At the r²SCAN ΔSCF on r²SCAN+rVV10 geometries level, a Br atom (in Br2Si; bonded to Si) of reacted SiBr4 (split into Br2Si (on Ir and O) and 2 × Br (on Ir)) on Ir(111), with a quarter layer of O in fcc hollows (2×2) (coverage 0.98 per nm²) (remark: its lab check passed, but had no case like this; other products may be lower) shows a core-level Br 3d5/2 binding energy (from the Fermi level, calibrated to one measured line) of 68.83 eV. At the r²SCAN ΔSCF on r²SCAN+rVV10 geometries level, a Br atom (bonded to 2 Hf of the surface) of reacted SiBr4 (split into Br3Si (on Hf and O) and Br (on Hf)) on clean m-HfO2(-111) (coverage 0.76 per nm²) (remark: its lab check passed, but had no case like this; other products may be lower) shows a core-level Br 3d5/2 binding energy (from the vacuum level of the adsorbate-free surface, calibrated to one measured line) of 73.55 eV. According to PBEsol ΔSCF on r²SCAN+rVV10 geometries, a Br atom (no bond to the surface; accepting 2 H bonds from O) of reacted HBr (split into Br (with no bond to the surface) and H (on O)) on Ge(100)-(2×1) with every dimer capped by one OH and one H, the OH groups aligned on one side of the row (coverage 0.78 per nm²) (remark: its lab check passed, but had no case like this; other products may be lower) has a core-level Br 3d5/2 binding energy (from the vacuum level of the adsorbate-free surface, calibrated to one measured line) of 72.51 eV. According to PBEsol ΔSCF on r²SCAN+rVV10 geometries, a Br atom (bonded to Ga; accepting 2 H bonds from O; one of 3 alike) of intact adsorbed GaBr3 on α-Al2O3 (0001) (hydroxylated, bridging OH: 15.3 nm⁻²) (coverage 0.73 per nm²) (remark: its lab check passed, but had no case like this) has a core-level Br 3d5/2 binding energy (from the vacuum level of the adsorbate-free surface, calibrated to one measured line) of 73.96 eV. According to r²SCAN ΔSCF on r²SCAN+rVV10 geometries, a Br atom (bonded to Si of the surface) of reacted HBr (split into Br (on Si) and H (on Ge)) on bare Si0.5Ge0.5(100), with buckled dimers (p(2×2)) (coverage 0.82 per nm²) (remark: its lab check passed, but had no case like this; one random arrangement of the alloy; other products may be lower) has a core-level Br 3d5/2 binding energy (from the vacuum level of the adsorbate-free surface, calibrated to one measured line) of 74.05 eV. At the r²SCAN ΔSCF on HSE06 geometries level, an added Br atom (bonded to 1 Si at 2.22 Å; 0.8 Å into the amorphous SiO2 from the interface) at a Si dangling bond (backed by three Si, a model of the Pb1 centre) with added Br (charge 0; at the interface) in a stack of SiO2 on Si(001) (remark: atoms' shifts narrowly missed their lab check; one small model of the interface) shows a core-level Br 3d5/2 binding energy (from the valence band maximum of Si, calibrated to one measured line) of 68.86 eV.